r2SCAN meta-GGA gives Fe6CSb2 [P-3m1] a largest atom-resolved magnetic moment of 2.41 μ_B, a saturation magnetic polarisation Js of 0.00 T, an abs((N_↑ − N_↓)/(N_↑ + N_↓)) at EF of 0.00 % and an E(lowest non-FM order) − E(FM) of -20 meV per magnetic atom.

r2SCAN meta-GGA gives Rb3Fe2GaO6 [P2221] an atomic volume of 17 Å³/atom.

r²SCAN+rVV10 gives the (01-12) surface of BaIn2BiSb [R-3m] a workfunction of 3.5 eV.

r²SCAN+rVV10 gives the (111) surface plane of Cs2Te [Fm-3m] a surface energy σ of 0.2 J/m².

SCAN gives B26C [P-42m] a crystallographic density Dx of 2.52 g/cc and a DOS at the Fermi level of 0.06 per eV per atom.

r2SCAN meta-GGA predicts that Mg4Si [R-3m] has an atomic volume of 22 Å³/atom.

the learned potential PET-MAD, at its own relaxed structure and not DFT's gives Ti5Zn5Sn9 [P3] a mean atomic volume of the MLFF-optimized structure of 23.45 Å³/atom, a formation energy from a machine learning potential at its own optimized geometries of -0.095 eV atom⁻¹ and a MLIP energy above competing phases (MLIP-relaxed structures) of 136 meV atom⁻¹.

r2SCAN meta-GGA gives ScNb3C3 [P1] a magnetic moment of 0.0 μ_B/atom.

G0W0 from r²SCAN (with r²SCAN's spin-orbit coupling added) gives Zn2TeSe [Pna21] a minimum vertical band gap from one-shot GW with spin-orbit coupling of 2.45 eV and a calculated difference between the direct and fundamental band gaps (G0W0+SOC) of 0.00 eV.

r2SCAN meta-GGA predicts that VMn3 [Immm] has a bulk modulus of 89 GPa.

SCAN gives CsCN [R3m] a crystallographic density Dx of 3.52 g/cc. As measured, CsCN (cubic, Pm-3m) has a density of 3.34 g/cm³ (298 K).

r2SCAN meta-GGA gives Mn2PtN [P6_3/mmc] a magnetic moment of 0.0 μ_B/atom.